Calculated properties

Task: estimate the r²SCAN result for the fluorine-on-oxygen substitutional defect in InGaZnO₄ (amorphous) (O site originally coordinated by Ga (1.89 Å), two Zn (2.07 and 2.15 Å) and In (2.13 Å)) (remark: a learned potential made the glass; not checked against measurements; one site in one model).
Answer: Fermi level, counted upwards from the conduction band minimum, at which the ion takes two electrons and parts into a neutral O vacancy and a distant ion (charge +1) 0.87 eV

Q: What does r2SCAN+rVV10 give for the band of the bend of CH bonded to two C and Ir (mixed with the C-C stretch of CH bonded to two C and Ir; scissor of CH2 bonded to two C; the highest in wavenumber of 8 such; one mode per cell) at the reacting site after the step O-H* + Ir(EtCp)(cod) → O-Ir(cod)* + EtCpH (cod = 1,5-cyclooctadiene) on low-cristobalite SiO₂(101) (single-silanol coverage: 4.9 nm⁻²) (simulation cell of 1.6 nm²) (remark: such values missed their lab check in r2SCAN+rVV10; the product may have lower forms)?
A: The vibrational frequency in the harmonic approximation is 1474 cm-1.

Task: estimate the r2SCAN ΔSCF on r2SCAN+rVV10 geometries result for an F atom (bonded to Xe) of intact adsorbed XeF2 on HfO₂ (amorphous, 6.7 surface F per nm²) (surface coverage 0.84 nm⁻²) (remark: its lab check passed, but had no case like this; one small patch, and a learned potential made the glass; the surface is metastable, as it has a lower form; at best metastable, as a reacted form is lower; less sure, as electrons probably drifted into a level that the hole pulls down).
Answer: F 1s BE (vs. E_vac of the adsorbate-free surface, one-point calibration to experiment) 690.87 eV

Q: What does LAK on r2SCAN geometries give for CdTe:In (F-43m, N_In = 4.5×10²⁰ cm⁻³, 3.12% of Cd sites) (neutral dopants in a periodic supercell, lattice constants fixed at the undoped r2SCAN+rVV10 values, without SOC) (remark: not checked against measurements; its carriers are neither clearly free nor bound)?
A: The ΔE_V on doping (host-core aligned) is -0.015 eV, the band-unfolding weight of the VBM state is 100 %, the atom-projected weight of In at the valence band edge E_V is 0.2 % and the VBM spin splitting (minority − majority) is 0.009 eV.

Q: What does DD-PBE0 on HSE06 geometries give for interstitial Rh in wurtzite GaN (space group P63mc) (charge +2, spin 1/2, about Cs symmetry, nucleus: Ga with 4 N at 1.93 to 2.01 Å, 4.14 Å from the atom with the most spin, mean of 2 alike) (remark: the isotropic part lacks core polarization)?
A: The gallium-69 contact hyperfine constant is 30.1 MHz and the axial hyperfine coupling constant b of ⁶⁹Ga (with A∥ = a + 2b) is 1.88 MHz.

Q: What does r²SCAN give for the silicon–oxygen complex (Si(Al)–Oᵢ) in α-aluminium oxide (space group R3̄c) (charge +1, C1 symmetry, local vibrational mode: the highest of 2, an asymmetric O-O-Si stretch) (remark: its lab check passed, but had no case like this)?
A: The ²⁸Si→³⁰Si isotope shift of the harmonic frequency for the defect's Si atom is -2.8 cm-1, the harmonic ¹⁶O → ¹⁸O isotope shift for the defect O atom is -36.7 cm-1 and the change in harmonic vibrational wavenumber when one ¹⁶O located 1.41 Å from the defect's oxygen is replaced by ¹⁸O is -19.9 cm-1.

Task: estimate the harmonic transition-state theory on rev-vdW-DF2 result for HCOOH* → CHOH* + O* on Cp-precovered Ru(0001) (1.3 Cp/nm²) (A = 1.59 nm²) (remark: this method missed its lab check on clean surfaces' barriers; any barrier to entering the layer is left out).
Answer: log10 of the reactive sticking coefficient at 300 °C, neglecting site blocking by the layer -4.2

Task: estimate the HSE06 result for the aluminum–tungsten complex (Al(Zr)–W(Hf)) in HZO (HfZrO₄) (space group Pc) (polar orthorhombic phase, Hf and Zr in alternate (001) planes, charge -3, spin 1, about C1 symmetry, nucleus: O with 1 Hf at 2.10 Å, 1 W at 2.11 Å and 2 Zr at 2.14 to 2.20 Å, 2.11 Å from the atom with the most spin).
Answer: smallest-magnitude principal value of the ¹⁷O hyperfine tensor -0.49 MHz, ¹⁷O principal hyperfine coupling constant (middle by magnitude) -3.95 MHz, principal component of A(¹⁷O) with the largest absolute value 6.01 MHz and core correction A_1c to the ¹⁷O Fermi-contact hyperfine coupling 1.39 MHz

Q: What does RPBE on rescaled PBEsol geometries give for (100) cleavage with Si replacing Fe atoms at the fracture plane in iron (Fe) (space group Im3̄m) (Γ_Si = 3.22 nm⁻² (1 per 4 primitive 2D cells), cell charge q = 0, cleaved between atomic planes spaced by 1.39 Å) (remark: not checked against measurements)?
A: The relaxed work of separation W_sep (both surfaces combined) is 4.19 J/m2.

Q: What does LDA on PBEsol geometries give for randomly placed Ir atoms on Al sites in Al (space group Fm-3m) (12.0 per 100 lattice sites)?
A: The electronic density of states at the Fermi energy, N(E_F) is 0.35 states/(eV atom).

Q: What does HSE06 give for a silver interstitial (Agᵢ) in FeSi-type ruthenium monosilicide (remark: a lower state may be missing; the guest may have taken a host atom's site; this method missed its lab check)?
A: The max. stable charge state q is 1 e.

Task: estimate the r2SCAN with semicore states result for a Ga atom (bonded to 4 O at 1.82 to 1.92 Å) in gallium zinc oxide (amorphous, 5 Ga per 1 Zn) (defect-free quenched configuration #5) (remark: such values missed their lab check; a learned potential made the glass).
Answer: ⁷¹Ga C_Q 20.0 MHz